With r²SCAN+rVV10, we obtain for KNaTe2 [P63/mmc] a volume of 37 Å³ per atom.

With DFT-r2SCAN, we obtain for ScNbO3F2 [#7] a volume of 13 Å³ per atom.

With DFT-r2SCAN, we obtain for KB5C [#99] a volume of 10 Å³ per atom.

Calculations on Ra2AcTaO6 [#12] with DFT-r2SCAN yield a volume of 17 Å³ per atom.

With DFT-r2SCAN, we obtain for Pb5PtS4 [#166] (spin polarisation off) a volume of 26 Å³ per atom.

Calculations on TaH [#129] with DFT-r2SCAN yield a volume of 10 Å³ per atom.

Calculations on Pd2AgH [#164] with DFT-PBEsol yield a volume of 12 Å³ per atom.

Calculations on K2Nb2Si3O12 [#15] with DFT-r2SCAN yield a volume of 14 Å³ per atom.

Calculations on K2S2 [#189] with r²SCAN+rVV10 yield a volume of 30 Å³ per atom.

With DFT-r2SCAN, we obtain for NaCaBO3 [P63/m] a volume of 13 Å³ per atom.

With r²SCAN+rVV10, we obtain for NiNbTe5 [Cmcm] a volume of 27 Å³ per atom.

With DFT-r2SCAN, we obtain for PbAlF5 [#75] a volume of 14 Å³ per atom.

Calculations on Li2PdPt [#62] with r²SCAN+rVV10 yield a volume of 13 Å³ per atom.

With r²SCAN+rVV10, we obtain for MoTeO5 [P21] (no spin) a volume of 15 Å³ per atom.

With r²SCAN+rVV10, we obtain for Rb2GeS2 [#11] a volume of 30 Å³ per atom.

Calculations on Y3ScO6 [#206] with DFT-r2SCAN yield a volume of 14 Å³ per atom.

Calculations on Sn2BrF3 [#164] with r²SCAN+rVV10 yield a volume of 21 Å³ per atom.

With DFT-r2SCAN, we obtain for IrBO3 [#167] a volume of 9 Å³ per atom.

With DFT-r2SCAN, we obtain for Zr2NS [#194] a volume of 15 Å³ per atom.

With DFT-r2SCAN, we obtain for NbSeCl [#160] a volume of 22 Å³ per atom.

Calculations on MoReO5 [#38] with DFT-r2SCAN yield a volume of 13 Å³ per atom.

Calculations on CsBiBr4 [P4/nbm] with r²SCAN+rVV10 yield a volume of 34 Å³ per atom.

With DFT-HSE06, we obtain for Cu2CdSiO4 [#21] a volume of 15 Å³ per atom.

With r²SCAN+rVV10, we obtain for MgAlAsTe [#156] a volume of 25 Å³ per atom.